Formula, Symmetry, System, Theory, Remark, Result
tetragonal TaZr2C2N, "I4/mmm, No. 139", -, PBEsol, -, "ρλ perpendicular to the c-axis 10.29 10⁻¹⁶ Ω m²; c-axis resistivity–mean free path product 10.84 10⁻¹⁶ Ω m²; Poisson's ratio (Voigt–Reuss–Hill average) 0.218; speed of sound (longitudinal, polycrystalline) 7.496 km/s; polycrystalline shear wave velocity 4.502 km/s; Debye temperature derived from elastic moduli 650.1 K"
tetragonal VCu2S4, "P-42m, No. 111", (001) plane strained biaxially by +0.8%, rVV10, -, electronic density of states near the Fermi level (within about 0.2 eV) 0.810 states/eV per atom; E(ε) − E(0) 0.898 meV/atom; direction-averaged in-plane stress σip (positive for tension) 0.772 GPa
hexagonal Cu5Zr, "P6/mmm, No. 191", -, PBEsol, -, mean atomic volume 13.4 A^3/atom
orthorhombic FeB, "Cmcm, No. 63", (001) plane strained biaxially by -1.2%, PBEsol+DMFT, -, largest long-lived d-shell local moment in the paramagnetic state 0.937 μB; largest instantaneous d-shell moment m_inst 1.901 μB; quasiparticle mass enhancement 1/Z 2.655
rhombohedral HfZnO3, "R-3, No. 148", -, PBEsol, -, shear modulus (VRH average) 39.80 GPa; polycrystalline Young's modulus (Hill) 110.7 GPa; C11 298.6 GPa; C12 167.6 GPa; C13 101.2 GPa; C33 222.4 GPa
orthorhombic BiFr4AsSb4, "Fmm2, No. 42", -, r²SCAN+SOC, doubtful: it includes the strain energy of another functional's geometry, E_form -0.46 eV per atom
monoclinic AlTa2C, "Cm, No. 8", -, PBEsol, -, electronic density of states near the Fermi level (within about 0.4 eV) 0.305 states/eV per atom; highest phonon frequency at q = 0 for the cell used in the calculation 701.6 cm-1
tetragonal Co2YBGe, "I4mm, No. 107", -, MACE-MPA-0 (machine-learned potential), without LO-TO splitting, top zone-centre optical mode 447 cm-1
Al5P3As2, R3m, -, HSE06, -, computed lowest direct bandgap 3.142 eV
trigonal ordered In0.25Al0.75P0.5As0.5, "P3m1, No. 156", -, PET-MAD-S 1.6 (machine-learned potential), -, "lowest optical phonon frequency at Γ (imaginary shown as negative) 52.63 cm-1; average lattice thermal conductivity at 300 K 33.36 W/(m·K); phonon thermal conductivity perpendicular to the c-axis at 300 K 39.88 W/(m·K); c-axis κ_lat at 300 K 20.32 W/(m·K); κl,avg (300 K, no isotope scattering) 33.42 W/(m·K)"
BaPtWO6, P312, -, HSE06, -, computed band gap Eg 3.27 eV
orthorhombic Zr3MgN, "Pmmm, No. 47", -, LDA, -, mean atomic volume 18.2 A^3/atom
orthorhombic SiSSe, "Ima2, No. 46", -, PBEsol+D3, doubtful: it relaxed to a cell whose proportions differ from the given one's by over 8%, lowest optical phonon frequency at Γ (imaginary shown as negative) 71.57 cm-1
CuAgZnSiSe4, I-4, -, PBEsol, doubtful: the gap is so narrow that the bands may be inverted, directionally averaged hole effective mass (harmonic mean) 0.137 m_0
cubic Cs2RbAs, "Fm-3m, No. 225", -, SevenNet-l3i5 (machine-learned potential), -, shear modulus (VRH average) 3.19 GPa; polycrystalline Young's modulus (Hill) 8.68 GPa; C11 11.45 GPa; C12 10.00 GPa; C44 7.50 GPa; Poisson's ratio (Voigt–Reuss–Hill average) 0.362
tetragonal ordered Mg0.5Zn0.5Se, "I-42d, No. 122", -, HSE06+BSE, -, n(589 nm) with excitonic effects 2.644
RhCu2In, Cmmm, -, HSE06, -, mean atomic volume 14.4 A^3/atom
orthorhombic K2Cs2H3Br, "Pmmm, No. 47", -, r²SCAN+D4, -, computed band gap Eg 3.04 eV
triclinic LiGe2H3O5, "P1, No. 1", -, AM05, -, mean atomic volume 12.7 A^3/atom
TaNb5C6, P-6, -, LDA, -, computed band gap Eg 0.00 eV
orthorhombic V3HfCN2, "Imm2, No. 44", -, r2SCAN, -, room-temperature resistivity 101.2 micro-ohm cm
ZnGa2STe2Se, P1, +0.8% biaxial strain in the (100) plane, r2SCAN, -, unit-cell parameter a 5.732 Å; lattice parameter b 5.879 Å; unit cell dimension c 6.918 Å; mass density 5.011 g/cm3; mean nearest-neighbour (NN) spacing 2.431 Å; smallest first-neighbour distance of sulfur 2.320 Å
tetragonal SnGa4Sb2Te, "I-42m, No. 121", -, HSE06, -, mean atomic volume 29.5 A^3/atom
ZnSb2, I4122, on the lattice of CdSb2, PBEsol, -, electronic density of states near the Fermi level (within about 0.2 eV) 0.192 states/eV per atom
rhombohedral ordered In0.6Ga0.4As, "R3m, No. 160", (0001) plane strained biaxially by +3%, r2SCAN, -, mean atomic volume 27.4 A^3/atom
La4Al2O, I4/mmm, -, PBEsol, -, room-temperature resistivity 127.2 micro-ohm cm
monoclinic ThCaI4Br2, "C2, No. 5", -, rVV10, -, computed band gap Eg 2.69 eV
tetragonal B2SbAs, "P-4m2, No. 115", -, r2SCAN, -, highest phonon frequency at q = 0 for the cell used in the calculation 709.0 cm-1; mixing energy relative to BAs and BSb in the F-43m structure 70.22 meV/atom
orthorhombic Al3CuLa2CaGe2, "Amm2, No. 38", -, PET-OMat-S (machine-learned potential), -, bulk modulus B0 64 GPa
hexagonal RuHfC, "P-62m, No. 189", -, PBEsol, -, mean atomic volume 12.2 A^3/atom
rhombohedral AlSc2Bi2N5, "R3m, No. 160", -, r2SCAN, -, mean atomic volume 12.8 A^3/atom
hexagonal AlAu2Mg, "P6_3/mmc, No. 194", -, PBEsol, -, "C33 170.2 GPa; C44 43.01 GPa; Poisson's ratio (Voigt–Reuss–Hill average) 0.315; speed of sound (longitudinal, polycrystalline) 4.111 km/s; polycrystalline shear wave velocity 2.136 km/s; Debye temperature derived from elastic moduli 273.3 K"